DFT results

Compound	Symmetry	Case	Functional	Remark	Result
amorphous WO3 with 4.1 OH per nm² (a model of tungsten's native oxide)	-	reaction RuCpEt(CO)2 → Ru(C5H5)Et(CO)* + CO (RuCpEt(CO)2 = dicarbonyl(cyclopentadienyl)(ethyl)ruthenium), 1.46 nm² cell, gas at 10 Pa	transition-state theory on rev-vdW-DF2//r²SCAN+rVV10	this method missed its lab check on sticking probabilities; may be too low, as electrons probably enter the slab's coarsely sampled conduction band; one patch of a glass that a learned potential made; with estimated vibrations	log10 of the rate constant of the reaction from the adsorbed state in s⁻¹ (250 °C) -4.6
Ga(NMe2)3 adsorbed on fluorinated bixbyite In2O3(111), with 10.1 F per nm²	-	molecular adsorption, coverage 0.56 nm⁻²	r²SCAN+rVV10	the gap nearly closes, so it's sensitive to the cell and method; one of several forms of this termination; a bond of the surface opens	net Bader charge on the adsorbate 0.49 e; vacuum level shift on adsorption -0.92 eV
the reaction MoO(NH)(OH)Cl* → Mo(NH)(OH)Cl* + O* on Mo/N-terminated β-Mo2N(001)	-	-	harmonic transition-state theory on r²SCAN+rVV10//rev-vdW-DF2	the same calculation in rev-vdW-DF2 missed its lab check on barriers; the program warned about an electronic state	log10 of the forward rate constant in s⁻¹ (200 °C) -4.0; log10 of the forward rate constant in s⁻¹ (300 °C) -0.9; log10 of the forward rate constant in s⁻¹ (400 °C) 1.3; log10 of the backward rate constant in s⁻¹ (300 °C, per site at unit coverages) 6.7
AlH₂Br* dissociation to AlHBr* + H* at the (110) surface of molybdenum	-	-	rev-vdW-DF2	-	Al-H distance in the transition state (breaking bond) 1.90 Å; magnitude of the transition state's imaginary frequency (rigid slab) 73 cm-1; net Bader charge on the adsorbate in the transition state -0.29 e; zero-point correction to the forward barrier -0.03 eV
α-cristobalite SiO2(101) with 4.9 Si-CH3 per nm²	-	recoil ejection of H from the surface, H recoil perpendicular to and away from the surface, outermost site, 1 H–C surface bond, cell area 1.63 nm², 0 K	r²SCAN+rVV10 on r²SCAN geometries	not checked against measurements	frozen-atom removal energy (to take neutral H far away with every atom frozen) 4.85 eV
amorphous mixed oxide of indium, gallium and zinc in the atomic proportions 5:1:6	-	Zn atom (neighbours O at 1.98, 2.02 and 2.05 Å; H at 1.89 Å; nearest metal Zn at 2.82 Å; 1.89 Å from the defect) at an O vacancy holding two H (charge +1; as two H on metals; the missing O was bonded to 4 Zn; nearest metals Zn at 1.8 Å, Zn at 1.9 Å, Zn at 1.9 Å, Zn at 2.1 Å and Ga at 3.5 Å)	HSE06 on r²SCAN geometries	a learned potential made the glass; the structure isn't a minimum in HSE06; this form is never the stable one in HSE06	net s spin on the atom (in its PAW sphere) -0.002 electrons; net p spin on the atom (in its PAW sphere) 0.010 electrons; net d spin on the atom (in its PAW sphere) 0.016 electrons
4H-carborundum	-	phosphorus incorporated on the silicon sublattice paired with a silicon monovacancy, 4H polytype, charge -2, spin 1/2, on the hexagonal site of Si and the quasi-cubic site of Si, about C1 symmetry, nucleus: C with 4 Si at 1.88 to 1.90 Å, 2.92 Å from the atom with the most spin	r²SCAN on HSE06 geometries	in a test radical the isotropic part was over 25% off the all-electron value	isotropic ¹³C hyperfine coupling a 19.4 MHz; axial ¹³C hyperfine coupling b (A∥ = a + 2b) 5.90 MHz
reaction Co(CH2CHCH2)(CO)3(g) + SiH3Cl(g) → CoSi(s) + 1/2 C2H4(g) + C2H2(g) + 3 CO(g) + 3/2 H2(g) + HCl(g)	-	-	ωB97M-V with measured sublimation enthalpies and rev-vdW-DF2's formation energy of the solid	this method missed its lab check	reaction enthalpy at 298 K 1.53 eV
amorphous In-Ga-Zn oxide (In:Ga:Zn = 1:3:2)	-	Ga atom (bonded to 5 O at 1.87 to 2.03 Å), defect-free, quenched sample 1	r²SCAN with semicore states	such values missed their lab check; a learned potential made the glass	quadrupole coupling C_Q of ⁷¹Ga -11.8 MHz
CF adsorbed on Ir(111), with a quarter layer of O in fcc hollows (2×2)	-	coverage 0.98 per nm², intact	RPBE	not checked against measurements; at best metastable, as a reacted form is lower in r2SCAN+rVV10; a bond of the surface opens	adsorption energy (negative if bound) -4.99 eV
formation of W(CH₃O)(OH)Cl₂ from WO₂Cl₂ and CH₄ via gas-phase addition	-	-	transition-state theory with Eckart tunneling on ωB97M-V//ωB97X-D3(BJ)	not checked against measurements; needs a change of spin, so may be far slower; may be far slower at low pressure; a path in another spin may be far faster; strong spin-orbit coupling is left out	log10 of the rate constant in cm³ molecule⁻¹ s⁻¹ (100 °C, singlet path, high-pressure limit) -67.5; log10 of the rate constant in cm³ molecule⁻¹ s⁻¹ (200 °C, singlet path, high-pressure limit) -56.0; log10 of the rate constant in cm³ molecule⁻¹ s⁻¹ (300 °C, singlet path, high-pressure limit) -48.4; log10 of the rate constant in cm³ molecule⁻¹ s⁻¹ (400 °C, singlet path, high-pressure limit) -43.0
bare C54-TiSi2(001)	-	C atom (bonded to 3 H and C; 3.4 Å above the adsorbate-free surface's top heavy atom) of intact adsorbed AlEt3, coverage 0.64 per nm²	r²SCAN+rVV10	the thin slab distorts; the surface is metastable, as it has a lower form	bond length C-H 1.09 Å; bond length C-C 1.54 Å
2-atom gold nucleus on the clean MgO(100) surface	-	most favorable adsorption geometry found, cluster unreacted with the surface	rev-vdW-DF2	the same calculation in r2SCAN+rVV10 missed its lab check	binding energy per atom against isolated adatoms (positive if bound) 0.95 eV; energy to detach one atom as an isolated adatom 1.90 eV; energy per atom relative to the bulk metal 1.34 eV; binding energy per atom against free atoms (positive if bound) 2.03 eV
rutile titanium(IV) oxide	-	aluminum incorporated on the titanium sublattice paired with an oxygen monovacancy, charge 0, spin 1/2, about C1 symmetry, nucleus: Ti with 6 O at 1.91 to 2.01 Å, 3.54 Å from the atom with the most spin	hybrid DFT (HSE06)	hardly checked against measurements for such a metal; much of the isotropic part may be the PAW potential's error; the orbital term is left out, and may be large	isotropic ⁴⁷Ti hyperfine coupling a -3.67 MHz
bare (111) face of copper	-	reaction Hf(NEtMe)4 → Hf(NEtMe)3* + NEtMe* (Hf(NEtMe)4 = tetrakis(ethylmethylamido)hafnium) at a full inhibitor layer of butanethiol (bound by BuSH → C4H9S* + ½ H2; 6.1 per nm²), less one molecule per cell,, lateral cell area: 1.48 nm²	r²SCAN+rVV10	not checked against measurements; a surface atom is drawn up, over an unknown barrier; from a constrained structure, not a true saddle	transition-state energy (relative to the separated reactants) 3.23 eV; activation barrier (from the adsorbed state) 3.91 eV; shift of the transition-state energy by the inhibitor (inhibited less uninhibited surface, each at its best site) 4.75 eV
second transition state in the aqueous cleavage of the Si-Ge bond of Si(OSiH3)3-GeH3 (a cluster model of SiGe under its native oxide) by water	-	3 further explicit waters, in pure water, associative path; at this point: Si-Ge breaks and H transfer	ωB97M-V/SMD//B3LYP-D4	-	Si-Ge Wiberg bond order (bond to the leaving group) 0.26; intrinsic atomic orbital charge on the central Si 1.86 e; intrinsic atomic orbital charge on the leaving Ge -0.31 e
isolated system of one neutral yttrium atom and one neutral ruthenium atom	-	lowest state found, E(AB) − E(A) − E(B)	scalar-relativistic MP2	not checked against measurements	interaction energy (0.3 Å apart) 10322.5 eV; interaction energy (0.5 Å apart) 2507.8 eV; interaction energy (0.6 Å apart) 1403.1 eV; interaction energy (0.7 Å apart) 840.4 eV; interaction energy (0.8 Å apart) 510.2 eV; interaction energy (0.9 Å apart) 304.8 eV
gas-phase ion-pair formation e⁻ + La(iPr-fmd) → La⁺ + iPr-fmd⁻ + e⁻	-	iPr-fmd: N,N'-diisopropylformamidinato	B2GP-PLYP-D3(BJ)//ωB97X-D3(BJ)	not checked against measurements; a ground state's spin is unsure; an atom's spin-orbit lowering may be too small	thermochemical threshold energy at 0 K 8.26 eV
wurtzite ZnO with Li on 8.33% of the cation sites and Ga on 8.33% of the cation sites	-	stress-free, one quasi-random Zn40Li4Ga4O48 cell	DFT (PBEsol)	the same calculation in r2SCAN+rVV10 missed its lab check	optical permittivity perpendicular to c 4.97; optical permittivity along c 5.00
Si-N bond breaking in silicon nitride (modeled by the cluster Si(NH₂)₂(OH)-NHSiH₃) by an aqueous etchant of HF plus H₃PO₄	-	3 extra explicit H2O, [preassociated etchant] = 1 M, associative mechanism	PBE0-D3(BJ)/SMD//B3LYP-D4	this method missed its lab check; the change with temperature is unreliable; the vibrations don't confirm a saddle; probably overstates the barrier, as another protonated group would leave first; ωB97M-V's Si-N barriers are far below those from measured etch rates	log10 of the Eyring rate per bond in s⁻¹ (80 °C, 1 mol/L of preassociated etchant) 3.0; log10 of the Eyring rate per bond in s⁻¹ (160 °C, 1 mol/L of preassociated etchant) 5.0
titanium trialuminide	#139	vacancy-mediated migration of iron, on the Al sublattice, in a pair with one Al vacancy	optB86b-vdW on r²SCAN geometries	the same calculation in r2SCAN missed its lab check; an upper bound	activation energy of diffusion at a fixed vacancy concentration 0.63 eV
gaseous B(CH2tBu)Cl2⁻	-	doublet, anion of: dichloro(neopentyl)borane	ωB97X-D3(BJ)	-	B-C distance (center to ligand) 1.607 Å; B-Cl distance (center to ligand) 1.876 Å; smallest C-B-Cl angle 113 degrees; largest C-B-Cl angle 114 degrees; Cl-B-Cl angle 110 degrees
CaPbPd	#62	r2SCAN-relaxed structure, b < a < c	DFT (PBEsol)	-	ballistic conductance per area (across the (111) plane) 0.388 ×10¹⁵ S/m²
ion-pair production in the gas phase (e + IrO₂F → IrOF⁺ + O⁻ + e)	-	-	CCSD(T)//ωB97X-D3(BJ)	not checked against measurements; some of this molecule's thresholds have a large triples correction	thermochemical threshold energy at 0 K 13.58 eV